We ran r2SCAN meta-GGA on Cu2ZnGeTe4 (space group I-4) (+0.5% uniaxial strain along [001]) (remark: doubtful: the gap is so narrow that the bands may be crossed or inverted) and found that its theoretical band-gap energy is 0.06 eV. When Co3AgPd2Sb6 (space group R-3) is calculated with r2SCAN meta-GGA, the unit-cell parameter a is 6.941 angstrom, the unit-cell edge length c is 16.32 angstrom, the density ρ is 8.986 g/cm3 and the mean nearest-neighbour distance is 2.596 angstrom. We ran r2SCAN meta-GGA on Hf1 Pb1 Rh1 (space group Pnma) (-0.75% uniaxial strain parallel to [100]) and found that its maximum first-shell Hf–neighbour separation r_max is 3.528 angstrom and its average strain perpendicular to the loading direction is 0.207 %. When RbNaBa2P2 (space group P-4m2) is calculated with DFT (PBEsol) (remark: without LO-TO splitting), the top zone-centre optical mode is 213 cm^-1. When Mg2 O5 Sc2 (space group P6_3/mmc) is calculated with mTASK, the electron effective mass is 0.77 m_0. We ran LAK on Ta5 Ti2 (space group R-3m) and found that its DOS within ~0.2 eV of EF is 1.529 states/eV per atom. When N4 S3 Se1 Sr10 (space group P1) (-2% biaxial strain parallel to (010)) is calculated with MS0, the theoretical band-gap energy is 1.26 eV. We ran DFT (PBEsol) on Bi2 O1 Se1 Sr5 (space group P4/mmm) and found that its elastic constant C33 is 81.90 GPa, its elastic constant C44 is 21.58 GPa, its Poisson's ratio (Voigt–Reuss–Hill average) is 0.234, its polycrystalline longitudinal sound velocity is 3.711 km s⁻¹, its transverse elastic wave velocity in the polycrystal is 2.186 km s⁻¹ and its elastic Debye temperature θD is 228.9 K.